Computed values

A pair made of tin incorporated on the gallium sublattice and zinc incorporated on the gallium sublattice (Sn_Ga–Zn_Ga) in zinc-blende GaAs (#216) (charge 0, atom: Sn with 4 As at 2.58 to 2.61 Å, part of the defect) was studied in r2SCAN ΔSCF (remark: such values missed their lab check, which had only other elements; one k-point can split like atoms by about 0.3 eV), where its ΔEB(Sn 3d) relative to Sn_Ga (q = +1) equals -0.28 eV, its initial-state contribution to the Sn 3d core-level shift relative to substitutional Sn on the Ga site in charge state +1 equals -0.28 eV and its core-hole screening contribution to the Sn 3d binding-energy shift with respect to substitutional Sn_Ga with charge +1 equals 0.00 eV. Within PBEsol ΔSCF on r2SCAN geometries, a pair made of substitutional beryllium and substitutional tin (Be_C–Sn_C) in cubic diamond (C) (charge 0, atom: Sn with 6 C at 1.96 to 2.30 Å and 1 Be at 2.06 Å, part of the defect) (remark: such values missed their lab check, which had only other elements; one k-point can split like atoms by about 0.3 eV) is found to have a ΔEB(Sn 3d) relative to Sn_C (q = 0) of 0.25 eV. Within r2SCAN ΔSCF, As on Ge's site next to Sn on Ge's site in diamond-cubic Ge (Fd-3m) (at the measured lattice, charge +1, atom: Sn with 3 Ge at 2.58 to 2.59 Å and 1 As at 2.63 Å, part of the defect) (remark: such values missed their lab check, which had only other elements; one k-point can split like atoms by about 0.3 eV) is found to have a ΔEB(Sn 3d) relative to Sn_Ge (q = 0) of 0.53 eV, an initial-state contribution to the Sn 3d core-level shift relative to substitutional Sn on the Ge site in charge state 0 of 0.52 eV and a core-hole screening contribution to the Sn 3d binding-energy shift with respect to substitutional Sn_Ge with charge 0 of 0.01 eV.